{"compound": "NbS2Se2Sn", "space_group": "P-3m1, #164", "system": "neutral S-on-Se antisite (SSe), supercell size: 24 atoms", "method": "HSE12s", "near-Fermi-level density of states (DOS, window half-width ≈ 0.4 eV) [states/eV per atom]": 0.259}
{"compound": "O3Sn2", "space_group": "C2/m, #12", "system": "ultrathin sheet, 2-layer", "method": "HISS", "IP [eV]": 5.96}
{"compound": "Ga8MgNi6", "space_group": "R-3, #148", "system": "neutral Mg-on-Ga antisite (MgGa) (6-fold site), supercell size: 30 atoms", "method": "DFT-PBEsol", "near-Fermi-level density of states (DOS, window half-width ≈ 0.4 eV) [states/eV per atom]": 0.354}
{"compound": "HfTiN", "space_group": "P3m1", "method": "PET-OMat-S (machine-learned potential)", "elastic modulus C44 [GPa]": 52.77, "ν_H": 0.292, "polycrystalline longitudinal sound velocity [km/s]": 5.290, "transverse sound velocity v_t of the polycrystalline aggregate [km/s]": 2.869, "θ_D^el [K]": 394.7}
{"compound": "CsF6HPt", "space_group": "C2, #5", "system": "neutral F self-interstitial (F_{i}), supercell size: 36 atoms", "method": "DFT-r2SCAN", "cell spin magnetic moment [μ_B]": 1, "largest atomic spin magnetic moment [μ_B]": 0.253}
{"compound": "Cd2HgTe3", "space_group": "Imm2, #44", "system": "(010) face, 20.7 Å thick layer", "method": "DFT-r2SCAN", "specific surface energy [J/m^2]": 0.26}
{"compound": "AlFeLa2O6", "space_group": "I4/m, #87", "method": "WC", "remark": "not the ground state", "magnetization M [μ_B/atom]": 0.50}
{"compound": "HgMg2S4Zn", "space_group": "I-42m, #121", "method": "PET-OMat-S+D3(BJ) (machine-learned potential)", "K_0 [GPa]": 62}